Computed values

Formula & System & Theory & Remark & Result \\
\hline
Al2O3 on GaAs(001) (Ga-term.) & Al atom (bonded to 4 O at 1.74 to 1.82 Å; 6.5 Å into the amorphous Al2O3 from the interface) in a stack & HSE06 ΔSCF & atoms' shifts narrowly missed their lab check; one small model of the interface; the frozen core made Al's shifts 12% off in test molecules & core-level Al 2p binding-energy shift (relative to the mean line inside the amorphous Al2O3) -0.04 eV \\
low quartz (SiO2) & Vac_O–Al_Si, charge -1, atom: Al with 3 O at 1.73 to 1.75 Å and 1 Si at 2.51 Å, part of the defect & HSE06 ΔSCF on r2SCAN geometries & such values missed their lab check, which had only other elements & core-level Al 2p binding-energy shift (relative to Al on Si's site at charge -1) -0.09 eV \\
Al2O3 on (001)-oriented Ge & Al atom (bonded to 5 O at 1.77 to 2.10 Å; 2.0 Å into the amorphous Al2O3 from the interface) in a stack & HSE06 ΔSCF & atoms' shifts narrowly missed their lab check; one small model of the interface; the frozen core made Al's shifts 12% off in test molecules & core-level Al 2p binding-energy shift (relative to the mean line inside the amorphous Al2O3) 0.00 eV \\
Ru(0001)/a-Al2O3/Ru(0001) & Al atom (bonded to 4 O at 1.74 to 1.90 Å and 1 Ru at 3.08 Å; 2.4 Å into the amorphous Al2O3 from the electrode's outer plane) in a stack & r2SCAN ΔSCF & atoms' shifts narrowly missed their lab check; one small model of the interface; the stack has a lower, rebuilt form; the shift's zero is unsure by a few tenths of an eV; the frozen core made Al's shifts 12% off in test molecules & core-level Al 2p binding-energy shift (relative to the mean line 3 to 5.5 Å from the metal in the amorphous Al2O3) -0.78 eV \\
wurtzite AlN & H_i–Ga_Al, charge -1, atom: Al with 1 H at 1.75 Å and 4 N at 1.91 to 1.98 Å, 1.7 Å from the defect & HSE06 ΔSCF on r2SCAN geometries & such values missed their lab check, which had only other elements & core-level Al 2p binding-energy shift (relative to the perfect crystal) -0.72 eV \\
TiN(001)/a-Al2O3/TiN(001) MIM structure with 5.2 added oxygen atoms per nm² & Al atom (bonded to 5 O at 1.76 to 2.00 Å; 2.2 Å from the defect's centre; 4.0 Å into the amorphous Al2O3 from the electrode's outer plane) at an O vacancy (3.9 Å into the amorphous Al2O3 from the electrode's outer plane) in a stack & PBEsol ΔSCF on r2SCAN geometries & atoms' shifts narrowly missed their lab check; one small model of the interface; the stack has a lower, rebuilt form; the frozen core made Al's shifts 12% off in test molecules & core-level Al 2p binding-energy shift (relative to the same atom without the defect) 0.33 eV; initial-state part of the Al 2p shift (relative to the same atom without the defect) 0.36 eV; final-state (screening) part of the Al 2p shift (relative to the same atom without the defect) -0.03 eV \\
TaN(001)/a-Al2O3/TaN(001) MIM structure with 4.8 added oxygen atoms per nm² & Al atom (bonded to 4 O at 1.75 to 1.79 Å; 5.0 Å into the amorphous Al2O3 from the electrode's outer plane) in a stack & LAK ΔSCF on r2SCAN geometries & atoms' shifts narrowly missed their lab check; one small model of the interface; the stack has a lower, rebuilt form; the shift's zero is unsure by a few tenths of an eV; the frozen core made Al's shifts 12% off in test molecules & core-level Al 2p binding-energy shift (relative to the mean line 3 to 5.5 Å from the metal in the amorphous Al2O3) 0.09 eV \\
amorphous Al2O3 on an amorphous In3GaZn2O8 substrate & Al atom (bonded to 5 O at 1.82 to 2.06 Å; 2.3 Å from the defect's centre; 5.5 Å into the amorphous Al2O3 from the interface) at an O vacancy (charge +2; 4.2 Å into the amorphous Al2O3 from the interface) in a stack & HSE06 ΔSCF & atoms' shifts narrowly missed their lab check; one small model of the interface; includes a wider rearrangement of the stack; the frozen core made Al's shifts 12% off in test molecules & core-level Al 2p binding-energy shift (relative to the mean line inside the amorphous Al2O3 without the defect) 0.95 eV \\